| compound | symmetry | case | method | remark | result |
|---|---|---|---|---|---|
| amorphous SiO2 surface with an OH density of 4.1 nm⁻² | - | (2,4-dimethylpentadienyl)(ethylcyclopentadienyl)ruthenium adsorbed on a full inhibitor layer of trimethoxy(propyl)silane (bound by Si(nPr)(OMe)3 + H* → SiC5H13O2* + CH4O; 2.8 per nm²), 1.45 nm² periodic slab, gas held at 10 Pa | transition-state theory on HSE06-D3(BJ)//r2SCAN+rVV10 | not checked against measurements; one patch of a glass that a learned potential made; the slab has a lower form; with estimated vibrations | common logarithm of the fraction of sites occupied by the intact molecule at equilibrium at 250 °C, disregarding reactions -9.4 |
| reaction SiH3SiHSiH3* → SiH3SiH* + SiH3* on Si-terminated IrSi(011) (axes b < a < c) | - | - | RPBE//rev-vdW-DF2 | an adsorbate has partly split | E_TS − E_IS, with the adsorbed reactant as initial state 0.63 eV |
| amorphous HfO2 with a starting OH coverage of 6.7 nm⁻² and an adsorbed HCl loading of 1.7 nm⁻² | - | removal of one surface atom as H2O(g), 1.20 nm² slab cell | rev-vdW-DF2//r2SCAN+rVV10 | not checked against measurements; an upper bound; one patch of a glass that a learned potential made | ΔE_rem (minimum over sites found, any ligands supplied by the surface) 1.06 eV |
| monolayer 1T-ZrSe2 (free-standing) containing O2_Se | - | - | r2SCAN+rVV10 + SOC | a shallow level, mostly set by the cell's size; depends on the cell's size; one charge is never the lowest in HSE06 (negative U); such values missed their lab check | ε(-/2-) − E_v 0.40 eV; E_c − ε(-/2-) 0.29 eV; ε(-1/-2) − E_vac -5.44 eV |
| interstitial H in non-crystalline Ga-Zn oxide of metal ratio Ga:Zn = 5:1 | - | structure 1, 174 atoms per cell | HSE06 | a learned potential made the glass; not checked against measurements; the RPA puts such levels lower in energy | charge transition level ε(+1/-1) below the CBM using the lowest-energy site of each charge state (-1 state restricted to the hydride) -0.44 eV; trap depth below E_C of the (+1/-1) level, with the energetically preferred site taken for each charge -0.36 eV |
| clean Cu(111) surface | - | RuO4 adsorbed on a full inhibitor layer of hexafluoroacetylacetone (enol) (bound by Hhfac → C5HO2F6* + ½ H2; 2.7 per nm²), less one molecule per cell,, in-plane cell area 1.48 nm² | transition-state theory on optB88-vdW//r2SCAN+rVV10 | not checked against measurements; with estimated vibrations | Arrhenius parameter E_a of molecular desorption at 250 °C 2.81 eV; log10 of the molecular desorption rate constant in s⁻¹ at 150 °C -16.4; log10 of the molecular desorption rate constant in s⁻¹ at 250 °C -10.0; log10 of the molecular desorption rate constant in s⁻¹ at 350 °C -5.7 |
| HfIr3 | Pm-3m, No. 221 | - | PBEsol | not checked against measurements | G/A (ballistic) across (001) 0.973 ×10¹⁵ S/m²; G/A (ballistic) across (110) 0.945 ×10¹⁵ S/m²; G/A (ballistic) across (111) 0.952 ×10¹⁵ S/m²; mean ballistic G/A, averaged over all planes 0.958 ×10¹⁵ S/m² |
| amorphous InGaZnO4 (cooled at 3 K/ps) | - | O atom (bonded to 1 In, 1 Ga and 1 Zn; 3.26 Å from the defect) at interstitial H (charge -1; as H on metal; nearest metals Zn at 1.8 Å, Zn at 2.0 Å, Ga at 2.0 Å, Ga at 2.8 Å and Zn at 3.1 Å) | LAK on r2SCAN geometries | such values missed their lab check; a learned potential made the glass; usually not the lowest form at this charge | ¹⁷O QCC (C_Q) 5.55 MHz |
| cubic In2O3 | - | N_O-V_In associate, charge +2, on the In site with 6 O at 2.13 to 2.23 Å, atom: O with 1 N at 1.26 Å and 1 In at 2.39 Å, 1.3 Å from the defect | r2SCAN ΔSCF | such values missed their lab check; less sure, as charge may have moved towards the hole | O 1s core-level shift (CLS) referenced to the ideal bulk crystal 3.89 eV; final-state relaxation contribution to the O 1s BE shift from the perfect-lattice value 0.32 eV |
| the reaction CF3C(O)CC(CF3)O* → CC(CF3)O* + CF3CO* on Ir(111) | - | - | harmonic transition-state theory on optB88-vdW//rev-vdW-DF2 | the same calculation in rev-vdW-DF2 missed its lab check on barriers | lg(k_fwd/s⁻¹) at 200 °C 5.9; lg(k_fwd/s⁻¹) at 300 °C 7.1; lg(k_fwd/s⁻¹) at 400 °C 7.9; log10 of the site-normalized backward rate constant in s⁻¹ at unit coverages, 300 °C 5.3 |
| Be-substituted rocksalt MgO (4 Be_Mg per 16-f.u. cell) | - | +1% equibiaxial strain in the (111) film plane, single quasirandom cell in space group P1, a ≤ b ≤ c in the pseudocubic frame | r2SCAN+rVV10 | not checked against measurements; for one orientation of the dopants; includes local shifts around the defects | mean Mg polar displacement along the a axis 0.047 Å; average Mg polar off-centering along b 0.053 Å; mean Mg polar displacement along the c axis 0.075 Å; polarization estimated from nominal ionic charges 53.0 μC/cm² |
| amorphous In-Ga-Zn oxide (In:Ga:Zn = 5:1:3) | - | metal with a share of the trapped electrons at an O vacancy (charge 0) | HSE06 ΔSCF on r2SCAN geometries | not checked against measurements; a learned potential made the glass; some sites may ionize in a larger cell; some sites aren't minima in HSE06 | In 3d core-level shift (CLS) averaged over the 6 sites with 5 O as bonded neighbours and referenced to the mean In binding energy in the defect-free film -0.48 eV |